At the r2SCAN+rVV10 level, rubidium lead zinc sulfide (Rb2PbZn2S4) (C2/m, No. 12) shows an E_f of -1.05 eV atom⁻¹. According to r2SCAN+rVV10, C16H22Br2N2 (P-1, No. 2) has a Br 4p orbital occupancy per atom of 5.7 and a VBM-referenced center of mass of the occupied Br 4p partial DOS of -0.23 eV. At the r²SCAN level, Ta4VW5 intermetallic (P4/mmm, No. 123) shows an E_f of -0.08 eV atom⁻¹. According to r2SCAN+U, Mg2FeWO6 (P21/c) has a W–O nearest-neighbor distance of 1.91 angstrom, a Fe–O nearest-neighbor distance of 1.97 angstrom and a Mg–O nearest-neighbor distance of 2.04 angstrom. At the r²SCAN level, lanthanum rhodium aluminum silicide (La3RhAl3Si2) (P-62m, No. 189) shows a resistivity × MFP, worst axis of 42.5 ×10⁻¹⁶ Ω m². At the r2SCAN+rVV10 level, NH4NaSO4·2H2O (P212121) shows an electric field gradient Vzz at Na of 0.65 ×10²¹ V/m², a (Vxx − Vyy)/Vzz at the Na site of 0.81, an abs(CQ) for Na of 1.64 MHz, a highest-frequency Na NQR line of 0.903 MHz, an electric field gradient Vzz at N of 0.132 ×10²¹ V/m² and a (Vxx − Vyy)/Vzz at the N site of 0.81. At the r²SCAN level, calcium scandium iridium phosphide (Ca2ScIr7P3) (Cm, No. 8) shows a Fermi-level DOS projected onto Ca 3d orbitals (per eV per Ca atom) of 0.24, a Fermi-level DOS projected onto Sc 3d orbitals (per eV per Sc atom) of 0.45, a Fermi-level DOS projected onto Ir 5d orbitals (per eV per Ir atom) of 0.52 and a Fermi-level DOS projected onto P 3p orbitals (per eV per P atom) of 0.32. At the r2SCAN+U+rVV10 level, rubidium chromium tin chloride (RbCrSnCl6) (P312, No. 149) shows a Sn 5p orbital occupancy per atom of 1.3, a Cl 3p orbital occupancy per atom of 5.5 and a VBM-referenced center of mass of the occupied Cl 3p partial DOS of -2.68 eV.